With r²SCAN on PBEsol geometries, we obtain for atomic site-swapping disorder in orthorhombic Al6Re (space group #63) (S_LRO = 0.75, versus 1 for the ordered crystal and 0 for random site occupancy) (remark: the perfect host distorts too) a N(EF) of 0.31 states/(eV atom) and a total energy per atom referenced to the perfect lattice of 0.095 eV per atom. Calculations on randomly placed Si atoms on Pd sites in Pd2Si (space group P-62m) (12.2 per 100 lattice sites, or 18% of the Pd sites) with LDA on PBEsol geometries (remark: the lattice partly rebuilt itself on relaxing; a cell changed shape, which a film might not allow) yield a N(EF) of 0.31 states/(eV atom). Calculations on a freestanding 1.17 nm thick membrane with (11-20) surface orientation, made of hexagonal tantalum(III) nitride (TaN) (space group #187) (8-layer slab) with RPBE on rescaled r²SCAN geometries (remark: functionals differ widely on its moments) yield a N(EF) of 0.296 states/(eV atom). Calculations on a freestanding 0.24 nm thick membrane with (111) surface orientation, made of cubic scandium trialuminide (Al3Sc) (space group #221) (thickness of 1 atomic plane) with PBEsol on rescaled r²SCAN geometries yield a N(EF) of 1.03 states/(eV atom). Calculations on a freestanding 0.55 nm thick membrane with (100) surface orientation, made of orthorhombic iridium monosilicide (IrSi) (space group #62) (slab of 6 atomic layers cleaved to leave Si 1.00 Å above the underlying Ir plane on each face) with RPBE on rescaled r²SCAN geometries yield a N(EF) of 0.579 states/(eV atom). With RPBE on rescaled r²SCAN geometries, we obtain for a freestanding 0.76 nm thick membrane with (110) surface orientation, made of cubic copper (Cu) (space group #225) (6 layers of atoms, upper face decorated with ordered hydrogen adatoms at an areal density of 5.5 nm⁻²) a density of states at the Fermi energy per conductor atom of 0.257 states/(eV atom). With RPBE on rescaled PBEsol geometries, we obtain for a freestanding [0001]-oriented nanowire, 0.85 nm in diameter, of hexagonal cobalt metal (Co) (space group #194) (22 atoms/cell) a N(EF) of 1.24 states/(eV atom). Calculations on a freestanding 2.95 nm thick membrane with (110) surface orientation, made of cubic ruthenium monoaluminide (RuAl) (space group #221) (14 layers of atoms, upper face decorated with ordered hydrogen adatoms at an areal density of 7.9 nm⁻²) with DFT-r2SCAN (remark: a slightly lower magnetic state may exist) yield a density of states at the Fermi energy per conductor atom of 0.778 states/(eV atom). Calculations on a freestanding 0.21 nm thick membrane with (0001) surface orientation, made of hexagonal elemental ruthenium (Ru) (space group #194) (thickness of 1 atomic plane) with RPBE on rescaled r²SCAN geometries yield a N(EF) of 1.82 states/(eV atom). With r²SCAN on PBEsol geometries, we obtain for randomly placed N vacancies in HfN (space group Fm-3m) (2.9 per 100 lattice sites, or 6% of the N sites) a N(EF) of 0.30 states/(eV atom). Calculations on amorphous Ru80Al20 (melt-quenched) with LDA on PBEsol geometries (remark: one sample is partly crystalline; a learned potential made the glass) yield a DOS at the Fermi level of 0.90 states/(eV atom). With LDA on PBEsol geometries, we obtain for randomly distributed Al_Ni substitutional defects in orthorhombic Ni5Al3 (space group #65) (10% of Ni sites, equivalent to 6.2 per 100 total lattice sites) a N(EF) of 0.52 states/(eV atom). Calculations on a freestanding [001]-oriented nanowire, 0.76 nm in diameter, of orthorhombic platinum monosilicide (PtSi) (space group #62) (18-atom Pt9Si9 repeat unit) with RPBE on rescaled r²SCAN geometries (remark: partly reconstructed from the ideal cut) yield a Fermi-level density of states D(EF) after broadening (EF lying in the energy gap) of 0.152 states/(eV atom). With LDA on PBEsol geometries, we obtain for randomly distributed P_Si substitutional defects in cubic cobalt disilicide (CoSi2) (space group #225) (18% of Si sites, equivalent to 12.1 per 100 total lattice sites) a N(EF) of 0.29 states/(eV atom). Calculations on Si lattice sites left vacant at random in tetragonal ditantalum silicide (Ta2Si) (space group #140) (19% of Si sites, equivalent to 6.2 per 100 total lattice sites) with LDA on PBEsol geometries yield a N(EF) of 0.68 states/(eV atom). With PBEsol on rescaled r²SCAN geometries, we obtain for a freestanding 0.74 nm thick membrane with (111) surface orientation, made of cubic nickel monoaluminide (NiAl) (space group #221) (9-atomic-layer slab, Al termination on both surfaces, ordered O overlayer adsorbed on the upper one at a coverage of 7.1 atoms/nm²) a density of states at the Fermi energy per conductor atom of 0.306 states/(eV atom).